| Formula | Case | Theory | Remark | Thermodynamic transition level ε(-1/-2) relative to the valence band maximum of amorphous HfO2 [eV] |
|---|---|---|---|---|
| near-interfacial O_i defect in an a-HfO2/a-Al2O3 stack | a-Al2O3, distance to interface 2 = 0.3 Å, q = 0: bonds to 2 Al + 1 Hf, q = -2: bonds to 2 Al + 1 Hf | HISS | one site in one model; a metastable level in HSE06; includes a wider rearrangement of the stack; the defect moves or rebonds away from this site; not converged with the cell's size; the same calculation in HSE06 missed its lab check | 1.73 |